First-principles data

* intermediate 2 of the Sc(OH)F(H2O)-OSc(OH)2(H2O) + HF2⁻ reaction in water (Sc–O scission, cluster model of Sc2O3), 3 further explicit waters, etchant at 1 mol/L, a path on which the metal first binds the new group; at this point: with the bond whole and a new group other than water on the metal: B3LYP-D4/C-PCM Sc–O(leaving group) distance 2.147 Å
* transition state 2 of the aqueous-phase Sc(OH)2(H2O)-OSc(OH)2(H2O) + HCl reaction (Sc–O scission, cluster model of Sc2O3), 3 further explicit waters, etchant at 1 mol/L, its parts already together, a path on which the metal first binds the new group; at this point: Sc-O breaks: B3LYP-D4/C-PCM Sc–O(leaving group) distance 3.249 Å, magnitude of the imaginary frequency ν‡ 104 cm^-1
* third transition state in the aqueous cleavage of the Sc-O bond of Sc(OH)2(H2O)-OSc(OH)2(H2O) (a cluster model of Sc2O3) by H2O2 (keeping its O-O bond), 3 further explicit waters, etchant at 1 mol/L, a path on which the metal first binds the new group; at this point: Sc-O breaks: B3LYP-D4/C-PCM Sc–O(leaving group) distance 3.009 Å, magnitude of the imaginary frequency ν‡ 95 cm^-1
* gaseous Sc(OMe)⁻, doublet, anion of: methoxoscandium: ωB97X-D3(BJ) interatomic distance d(Sc-O) 1.931 Å
* first transition state of Sc-O bond breaking in the aqueous etching of Sc2O3 by HF (modeled with the Sc(OH)F(H2O)-OSc(OH)2(H2O) cluster), 3 further explicit waters, etchant at 1 mol/L, a path on which the metal first binds the new group; at this point: Sc-F forms: B3LYP-D4/C-PCM Sc–O(leaving group) distance 2.093 Å, magnitude of the imaginary frequency ν‡ 127 cm^-1, Sc···F distance for the bond being formed 2.738 Å, attack angle relative to the bond to the leaving group 137 degrees
* first transition state in the aqueous cleavage of the Sc-O bond of Sc(OH)2(H2O)-OSc(OH)2(H2O) (a cluster model of Sc2O3) by H2O2 (keeping its O-O bond), 3 further explicit waters, etchant at 1 mol/L, a path on which the metal first binds the new group; at this point: Sc-O forms: B3LYP-D4/C-PCM Sc–O(leaving group) distance 2.096 Å, magnitude of the imaginary frequency ν‡ 103 cm^-1, Sc···O distance for the bond being formed 3.255 Å, attack angle relative to the bond to the leaving group 76 degrees
* the second transition state in the aqueous cleavage of the Sc-O bond of Sc(OH)2(H2O)-OSc(OH)2(H2O) (a cluster model of Sc2O3) by H2O2 (keeping its O-O bond), 3 further explicit waters, etchant at 1 mol/L, a path on which the metal first binds the new group; at this point: H transfer: B3LYP-D4/C-PCM Sc–O(leaving group) distance 2.148 Å, magnitude of the imaginary frequency ν‡ 650 cm^-1